Computed values

Compound & Symmetry & Method & Mean ε2 over 800–2500 nm (interband only, no Drude term) \\
\hline
orthorhombic ThRu₂SiC & No. 63 & r2SCAN & 32 \\
hexagonal Sc₃CoRu₂Sn₃ & No. 189 & r2SCAN & 25 \\
tetragonal LaBiS & No. 139 & r2SCAN+rVV10 & 5.3 \\
hexagonal IrPtZn₄Si₂ & No. 187 & r2SCAN & 11 \\